AlGaP2 (P-4m2)
functional: LDA
remark: without LO-TO splitting
highest optical phonon frequency at Γ: 447 1/cm

InAlN2 (Pmc21)
functional: PBEsol
remark: without LO-TO splitting
highest optical phonon frequency at Γ: 705 1/cm

Cd3Pb2SiCl18, sheet
functional: PET-MAD-S 1.6+D3(BJ) (machine-learned potential)
enthalpy of formation: -1.1 eV per atom

La3AlB (Pm-3m)
functional: PET-OMat-S (machine-learned potential)
enthalpy of formation: 0.0 eV per atom

Cd₂HgS₂Se (Imm2)
functional: PBE
remark: doubtful: the gap is so narrow that the bands may be inverted
CBM effective mass: 0.04 m₀

Ga₂RuSc (Fm-3m)
functional: SevenNet-0 (machine-learned potential)
enthalpy of formation: -0.5 eV per atom

Sc3AlGaN5 (Imm2), +0.75% biaxial strain in the (010) plane
functional: r²SCAN
E(ε) − E(0): 1.636 meV atom⁻¹
mean in-plane stress σ_∥ (positive = tensile): 3.298 GPa

BaF₄Hg (R-3m)
functional: PET-MAD-S 1.6 (machine-learned potential)
V/N: 17 Å³/atom

RbLaRu2O6 (P4/mmm), on the lattice of KLaRu2O6
functional: r²SCAN
magnetic moment per atom: 0.4 μ_B/atom

Al₂LaO₆Y (I-42m)
functional: SevenNet-l3i5 (machine-learned potential)
V/N: 11 Å³/atom

HfNb₂Si₅Ta₂ (R3m)
functional: r²SCAN
ρ: 8.295 g/cc
average nearest-neighbour interatomic distance: 2.568 Å
lattice constant a: 3.658 Å
c lattice constant: 44.91 Å
average Si-site bond length (6 nearest neighbors): 2.590 Å

PtSb (P6₃/mmc), 7.5 GPa
functional: PBEsol
electronic density of states near the Fermi level (within about 0.2 eV): 0.402 states/eV per atom
average Fermi velocity: 7.825 10⁵ m/s

1T-LiS₂Ti (P-3m1)
functional: PBEsol
enthalpy of formation: -1.5 eV per atom

HfO₆Pb₂Ti (P4/mmm)
functional: PBE
remark: doubtful
CBM effective mass: 0.74 m₀

BaPbRu2O6 (Imm2)
functional: PBE
V/N: 13 Å³/atom

2H-AgGaO₂
functional: PBE
lowest zone-centre optic mode frequency (negative when imaginary): 37.24 1/cm

Al₅BN₆ (R3), +1% (0001) biaxial strain, out-of-plane dimension fixed
functional: PBE
theoretical minimum direct band gap: 4.186 eV

NiPdSi₂ (P2₁/m)
functional: PET-OMat-S (machine-learned potential)
bulk modulus B: 152 GPa

MAX-phase CGaTa₂, +1% [0001] uniaxial strain
functional: PBE
V/N: 14 Å³/atom

O₂PbTeTi (I4mm), 5 GPa
functional: PBE
V/N: 17 Å³/atom

CaFe₂P₂ (I4/mmm)
functional: r²SCAN
lowest zone-centre optic mode frequency (negative when imaginary): 190.5 1/cm

C₈Si₇Zr (P3m1)
functional: HSE06@PBE
theoretical energy gap: 1.7 eV

In₂SSe, freestanding sheet, both in-plane lattice constants changed by +2.4%
functional: PBEsol
average nearest-neighbour interatomic distance: 2.603 Å
vertical height h between the lowest and highest atoms: 5.146 Å
minimum first-shell coordination distance d_min of In: 2.560 Å
longest In bond length in the first coordination shell: 2.781 Å

γ-GaSe (R3m)
functional: PBE+D3
directionally averaged hole effective mass (harmonic mean): 0.216 m₀
lab value: GaSe (phase not stated): hole mass = 0.5 m_e (density-of-states, approximate value, p-type, Hall constant)

mitrofanovite Pt₃Te₄
functional: PBE
remark: doubtful: it includes the strain energy of another functional's geometry
enthalpy of formation: -0.3 eV per atom

LiFeF4 (I41/amd), at 7.5 GPa
functional: PBE
remark: not the ground state
volume strain ε_V: -10.16 %

CaFe₂O₄ (Cmcm), -1% [001] uniaxial strain
functional: SevenNet-0 (machine-learned potential)
E(ε) − E(0): 0.654 meV atom⁻¹
uniaxial tensile stress (negative in compression): -1.909 GPa

AlAs₂Ga (P3m1), 2 GPa
functional: PBE+D4
CBM effective mass: 0.07 m₀

CrGe₂Se₃ (Immm)
functional: PBEsol
electronic density of states near the Fermi level (within about 0.2 eV): 0.268 states/eV per atom
spin polarization near the Fermi level: 99.58 %
max. atomic spin moment m_s: 3.342 μB

Ge₂PdZr (Pmc2₁)
functional: PBEsol
theoretical energy gap: 0.0 eV

alpha-rhombohedral B, -2.4% (10-10) biaxial strain, out-of-plane dimension fixed
functional: HSE06
theoretical energy gap: 1.8 eV
lab value: unstrained B (β-rhombohedral, R-3m): band gap = 1.45 eV (indirect interband, 10B enriched, extrapolated to 0 K)

As₅Ga₆P (Cm), (001)-plane biaxial strain: -1.5%
functional: PBE
V/N: 23 Å³/atom